{"compound": "cubic CaRh", "space_group": "Pm-3m, No. 221", "method": "r²SCAN", "rms Fermi velocity [10⁵ m/s]": 7.42, "intraband plasma frequency for a-axis polarisation [eV]": 6.31, "b-axis plasma frequency [eV]": 6.31, "plasma frequency for light polarized along c [eV]": 6.31}
{"compound": "cubic Al₈Mn₅", "space_group": "I-43m, No. 217", "method": "r²SCAN", "rms Fermi velocity [10⁵ m/s]": 1.60, "intraband plasma frequency for a-axis polarisation [eV]": 1.32, "b-axis plasma frequency [eV]": 1.32, "plasma frequency for light polarized along c [eV]": 1.32}